DFT results

At the DFT (r2SCAN) level, Ba₂NiRh (R3m) (remark: the magnetic order is undecided) shows a largest atom-resolved magnetic moment of 0.08 μB, a μ0M of 0.05 T and a magnitude of the spin polarization at the Fermi level of 42 %.
At the DFT (r2SCAN) level, SrLa₈MgSi₆O₂₆ (P3) shows a total magnetic moment per atom of 0.0 μB per atom.
At the DFT (r2SCAN) level, MgBe₂Te₃ (Cc) shows a theoretical density of 4.52 g cm⁻³, a decomposition energy ΔEd (compound minus competing phases) of 45 meV per atom and an atomisation energy per atom of 3.31 eV/atom.
According to DFT (r2SCAN), SrTi₂O₅ (111) (Pnma) has a surface energy of 0.9 J m⁻².
At the DFT (r2SCAN) level, a (301)-oriented surface of calcium iridate (CaIrO₃) (Pnma) shows a surface energy of 1.5 J m⁻².
At the r2SCAN+rVV10 level, BaPd₃Cu₂ (20-21) (P6/mmm) shows a surface energy of 1.5 J m⁻².
According to DFT (r2SCAN), YGeSi (151) (Cmcm) has a workfunction of 3.4 eV.
At the DFT (r2SCAN) level, Ta₁₁V₄ (P4₂/mnm) shows a bulk elastic modulus of 204 GPa.
At the r2SCAN+rVV10 level, a neutral selenium monovacancy in SnGeSe₂ (Pmc2₁) shows a net magnetic moment of the vacancy supercell relative to the pristine supercell of 0.00 μB.
According to G₀W₀@r2SCAN, GaSb₃O₆ (Cmc2₁) has a calculated Eg^QP (G₀W₀) of 4.52 eV.
According to DFT (r2SCAN), SrAu₂Zn₉ (110) (I4₁/amd) has a surface energy of 1.0 J m⁻².
According to DFT (r2SCAN), KNa₃Li₁₂Si₄O₁₆ (001) (I4/m) (another termination) has a surface energy of 2.8 J m⁻².
According to DFT (r2SCAN), ScAlO3 (Pm-3m) has a shear modulus μ of 147 GPa and a modulus of elasticity of 362 GPa. Experiment gives ScAlO3 (perovskite, Pnma) a shear modulus of 140 GPa (isotropic aggregate).
At the DFT (PBEsol) level, LaMgNi2 (Pmma) shows a shear modulus μ of 25 GPa and a modulus of elasticity of 67 GPa.
At the DFT (PBEsol) level, InGaTe₂ (I4/mcm) shows a total magnetic moment per atom of 0.0 μB per atom.
At the r2SCAN+rVV10 level, the (110) surface of Heusler Au2ZrIn (Fm-3m) shows a workfunction of 4.6 eV.
According to r2SCAN+rVV10, Rb₂Cu₂ZrS₄ (C2/m) has a bulk elastic modulus of 53 GPa.
At the DFT (r2SCAN) level, K₃Mn₂O₈ (R-3m) shows a shear modulus μ of 17 GPa and a modulus of elasticity of 42 GPa.
According to r2SCAN+D4, Nb3SiTe6 (Pnma) has a bulk elastic modulus of 37 GPa.
At the DFT (r2SCAN) level, Fe₅Al₄ (I4/mmm) shows a mean atomic volume of 13 Å³/atom.
At the an estimate of Ce³⁺'s light (r2SCAN+U ΔSCF and a learned potential's force constants, scaled to measurement) level, SrHgSiS₄ (Ama2) shows an estimated Ce³⁺ 5d–4f photoluminescence (PL) energy of 3.03 eV.
At the r2SCAN+U level, Ba₂MnO₃ (C2/c) shows a bulk elastic modulus of 75 GPa.
At the DFT (r2SCAN) level, Sn₄GeTe₄Se (R3m) shows a calculated energy gap of 0.4 eV.
According to r2SCAN+rVV10, AgGe₃Te₄ (Pm-3m) has a mean atomic volume of 26 Å³/atom.